Measurements on ZrS3 (P21/m) find a density of 3.66 g/cm³ (monoclinic, 298 K).
Q: What does optB86b-vdW give for ZrS3 (P21/m)?
A: The density is 3.75 g/cm³ and the energy above competing phases is -104 meV/atom.

Task: estimate the r²SCAN result for Ca2Ni6SiC (R-3m, rhombohedral).
Answer: volume 13.6 Å³ per atom

Task: estimate the r2SCAN+rVV10 result for the (110) surface plane of ordered ZnTe0.5Se0.5 (P-4m2, tetragonal).
Answer: surface energy 0.59 J/m²

In experiments on Sr2GeSe4 (Ama2), the density is 4.66 g/cm³ (orthorhombic, calculated from lattice parameters).
Q: What does r2SCAN+rVV10 give for Sr2GeSe4 (Ama2, orthorhombic)?
A: The density is 4.66 g/cm³, the energy above competing phases is -12 meV/atom and the cohesive energy is 4.19 eV/atom.

Task: estimate the GGA-PBEsol result for Ti3Si4 (Cmcm, orthorhombic).
Answer: bulk modulus 145 GPa

Task: estimate the r2SCAN+rVV10 result for Ag18Bi5TaSe18 (P1).
Answer: density 7.70 g/cm³, energy above competing phases 88 meV/atom and cohesive energy 3.21 eV/atom

Q: What does r²SCAN give for B at an interstitial site in Ta3W (Immm, orthorhombic) (remark: sensitive to the k-mesh)?
A: The binding energy of one added B atom is -0.26 eV.

Q: What does r²SCAN give for Y5Te7 (C2/m, monoclinic)?
A: The shear modulus is 25 GPa and the Young's modulus is 61 GPa.

Task: estimate the r²SCAN result for the (110) surface plane of CsCl-type PtAl.
Answer: work function 4.84 eV

Task: estimate the a search for surface states (r2SCAN+rVV10) result for CaAl2Si2-type BaCd2As2.
Answer: calculated reach of empty surface states into the gap 0.00 eV, calculated reach of filled surface states into the gap 0.00 eV and calculated part of the gap that surface states fill 0.00 eV

Task: estimate the r²SCAN result for Rb2SnP2 (Ibam, orthorhombic).
Answer: magnetic moment 0.00 μB per atom

Q: What does r2SCAN+rVV10 give for Sm3ThAs4 (Cmmm, orthorhombic)?
A: The bulk modulus is 88 GPa.

Task: estimate the r²SCAN result for Sr2ZnO3 (C2/c, monoclinic).
Answer: bulk modulus 91 GPa

Task: estimate the r²SCAN result for Zr4Ga3C6 (P63/mmc).
Answer: magnetic moment 0.00 μB per atom

Task: estimate the r2SCAN+rVV10 result for Sr3CaTi4O12 (C2, monoclinic).
Answer: calculated band gap 2.50 eV

Q: What does r²SCAN give for LaPd5 (P6/mmm)?
A: The bulk modulus is 140 GPa.